First-principles data

r2SCAN meta-GGA gives interstitial N at the coherent interface of C54 TiSi2(001) with O-terminated α-quartz SiO2(0001) (one solute atom per 0.59 nm², matched at 1:1 surface cells, rotated by 0.1°, SiO2 strained by -2.9% and -3.4%, with a the shortest axis and c the longest) (remark: not checked against measurements; an idealized interface, with no sites tried inside the SiO2; the host has moments that may be an artifact; the conductor would break within itself first; the fracture surfaces are metastable; the bare oxygen-rich face may have a lower form) a free-surface segregation energy from an interstitial site in bulk TiSi2 (negative if bound) (solute on the TiSi2 fracture surface) of -2.14 eV.
r2SCAN+rVV10 predicts that interstitial F at the coincidence interface of C54 TiSi2(001) with two sheets of graphene (one solute atom per 0.59 nm², matched at 1:4 surface cells, rotated by 0.1°, graphene strained by -2.8% and -3.4%, with a the shortest axis and c the longest) (remark: not checked against measurements; an idealized interface, with no sites tried inside the graphene) has a free-surface segregation energy from an interstitial site in bulk TiSi2 (negative if bound) (solute on the TiSi2 fracture surface) of -4.48 eV.
r2SCAN meta-GGA predicts that interstitial O at the coincidence interface of C54 TiSi2(001) with Ru(0001) (one solute atom per 0.79 nm², matched at 1:3 surface cells, rotated by 29.9°, Ru strained by 2% and 1.4%, with a the shortest axis and c the longest) (remark: not checked against measurements; an idealized interface, with no sites tried inside the Ru; the conductor would break within itself first) has a free-surface segregation energy from an interstitial site in bulk TiSi2 (negative if bound) (solute on the Ru fracture surface) of -2.07 eV.
r2SCAN meta-GGA gives interstitial H at the coincidence interface of C54 TiSi2(001) with bcc Ta(110) (one solute atom per 1.18 nm², matched at 6:15 surface cells, rotated by 10.7°, Ta strained by 1.6% and 0.2%, with a the shortest axis and c the longest) (remark: not checked against measurements; an idealized interface, with no sites tried inside the Ta; the conductor would break within itself first) a free-surface segregation energy from an interstitial site in bulk TiSi2 (negative if bound) (solute on the Ta fracture surface) of -1.66 eV.
r2SCAN meta-GGA gives N (interstitial) at the TiSi$_2$(001)∥TiN(111) coincidence interface (Strukturbericht C54 TiSi$_2$, Ti-terminated TiN) (one solute atom per 1.38 nm², matched at 7:19 surface cells, rotated by 4.2°, TiN strained by -3.1% and -3.6%, with a the shortest axis and c the longest) (remark: not checked against measurements; an idealized interface, with no sites tried inside the TiN; may not be fully relaxed; the host has moments that may be an artifact; the interface was relaxed in a higher electronic state; the conductor would break within itself first) a free-surface segregation energy from an interstitial site in bulk TiSi2 (negative if bound) (solute on the TiSi2 fracture surface) of -2.46 eV.